First-principles data

Q: What does HSE06-D3(BJ)//r2SCAN+rVV10 give for the reaction [C5HF6O2]* + MoCl5 → Cl* + [C5HF6O2]MoCl4 at a full inhibitor layer of hexafluoroacetylacetone (enol) (bound by Hhfac + NH2* → C5HO2F6* + NH3; 1.7 per nm²) on a-Si3N4 slab terminated by NH2 (4.3 nm⁻²) and NH (4.3 nm⁻²) (supercell area of 1.16 nm²) (remark: not checked against measurements; a higher saddle may lie on the way; its edge-sharing tetrahedra may be unusually reactive; its electronic state is in doubt; one patch of a glass that a learned potential made; the slab has a lower form)?
A: The activation barrier (from the adsorbed state) is 2.45 eV.

Task: estimate the r2SCAN+rVV10 result for the reaction aniline → C6H6N* + H* (by C-H scission) on bare Cu(111) (0.88 nm² cell) (remark: this method missed its lab check on barriers).
Answer: activation barrier (from the adsorbed state) 1.50 eV and transition-state energy (relative to the separated reactants) 0.32 eV

Q: What does r2SCAN+rVV10 give for the etch step (*N)2(*NCl)GaCl → the surface without it + GaCl(g) (GaCl leaving; once the site has reacted with 1 Cl2) on bare GaN(10-10) (0.99 nm² cell) (remark: not checked against measurements; a spin crossing wasn't calculated; it's only for a move to another site; the saddle may be that of another motion)?
A: The activation barrier is 3.40 eV and the overall barrier (largest rise from any state to a later one, desorption included) is 6.48 eV.

Task: estimate the HSE06-D3(BJ)//r2SCAN+rVV10 result for the reaction O-H* + SiH3(NSi2H6) → O-SiH3* + disilazane on OH-terminated amorphous SiO2 (4.1 OH nm⁻²) (supercell area of 1.45 nm²) (remark: r2SCAN+rVV10 missed its lab check on barriers; one patch of a glass that a learned potential made; the slab has a lower form).
Answer: activation barrier (from the adsorbed state) 0.76 eV and transition-state energy (relative to the separated reactants) -0.16 eV

Q: What does rev-vdW-DF2//r2SCAN+rVV10 give for the reaction Si2H6(g) → Si2H5* + H* (dissociative adsorption) at the two atoms of the upper terrace's last dimer (bare Si and bare Si) on 2×1-reconstructed Si(001) with rebonded SB steps, otherwise H-terminated (surface supercell of 4.73 nm²) (remark: r2SCAN+rVV10 missed its lab check on barriers; a bare dimer is flat rather than buckled in some state)?
A: The activation barrier (from the adsorbed state) is 0.17 eV, the transition-state energy (relative to the separated reactants) is -0.20 eV, the reverse barrier is 2.01 eV and the overall barrier (largest rise from any state to a later one) is 0.17 eV.

Task: estimate the ωB97M-V//r2SCAN+rVV10 result for the reaction BCl3 → BCl2* + Cl* on OH-terminated amorphous Al2O3 (7.2 OH nm⁻²) (supercell area of 1.11 nm²) (remark: r2SCAN+rVV10 missed its lab check on barriers; includes a surface proton's move; one patch of a glass that a learned potential made; other bonds change too; the slab has a lower form).
Answer: activation barrier (from the adsorbed state) 0.50 eV

Q: What does HSE06-D3(BJ)//r2SCAN+rVV10 give for the reaction SiH3* → SiH* + H2(g) (elimination from an adsorbed fragment; the group's H leaves with one of its own H atoms) at the two atoms of one dimer (Ge-SiH3 and Ge-H) on otherwise H-covered Si(001)-2×1 (2.36 nm² cell) (remark: not checked against measurements)?
A: The activation barrier is 2.19 eV.

Task: estimate the r2SCAN+rVV10 result for the reaction Ru(PhEt)(Et-chd) → Ru(PhEt)* + Et-chd (Ru(PhEt)(Et-chd) = (1-ethyl-1,4-cyclohexadiene)(ethylbenzene)ruthenium) on AlN(0001), with NH2 on three in four of the top Al atoms and NH3 on the rest (1.00 nm² cell) (remark: this method missed its lab check on barriers; a lower path may exist; crowded by its periodic images; from a constrained structure, not a true saddle; the polar slab has an unscreened field).
Answer: activation barrier (from the adsorbed state) 2.09 eV

Task: estimate the PBE0-D3(BJ) on r2SCAN+rVV10 geometries result for the reaction Si-O + HF → Si-F + H-O of one molecule with one Si-O bond in OSG (SiCOH) with a Si-CH2-Si to Si-O-Si ratio of 1:3 (Si32C16O48H32 cell) (for the bond with the lowest-lying transition state identified) (remark: barely checked against measurements; the glass is a bond-switching model; probably about 0.2 eV too low, to judge by coupled cluster on molecules).
Answer: activation barrier (from the molecule's lowest state beside the bond) 0.97 eV

Q: What does RPBE//r2SCAN+rVV10 give for the reaction Zn (adatom) + Al (top layer) → Zn (top layer) + Al (adatom) (an adatom's exchange into the top layer) on clean AlAs(110) (1.36 nm² cell) (remark: not checked against measurements)?
A: The activation barrier is 1.51 eV and the reverse barrier is 0.63 eV.

Q: What does r2SCAN+rVV10 give for the reaction Ru(EtCp)* + H2 → RuH(EtCp)* + H* (with that H on an atom that held the fragment) on hydroxylated monoclinic ZrO2(-111), with 4.5 bridging OH per nm², carrying the product of O-H* + Ru(EtCp)2 → O-Ru(EtCp)* + EtCpH (1.33 nm² cell) (remark: not checked against measurements; the precursor's own reaction is doubtful)?
A: The activation barrier (from the adsorbed state) is 0.54 eV, the transition-state energy (relative to the separated reactants) is 0.35 eV and the reaction energy (from the separated reactants to the adsorbed products) is 0.09 eV.

Task: estimate the rev-vdW-DF2//r2SCAN+rVV10 result for the reaction PH3(g) + Cl* → PH2* + HCl(g) (exchange with a surface group; the two bonds swap partners) at a surface Ge atom on Cl-terminated Ge(111) (surface supercell of 1.25 nm²) (remark: not checked against measurements; a higher saddle may lie on the way; the saddle covers only a later part of the step).
Answer: activation barrier (from the adsorbed state) 1.30 eV, transition-state energy (relative to the separated reactants) 1.19 eV, reverse barrier (from the adsorbed products) 1.25 eV and overall barrier (largest rise from any state to a later one, desorption included) 1.30 eV